Simulation summary

When AgBr (Fm-3m) is measured, a = 5.772 Å (NaCl type, 298 K) and the density is 6473 kg/m³ (cubic, 293 K). DFT (PBE) predicts that rock-salt AgBr has a unit cell dimension a of 5.839 Å, a density of 6.266 g/cc, an average distance from each atom to its closest neighbor of 2.919 Å and an average distance between Br and its 6 nearest neighbours of 2.919 Å.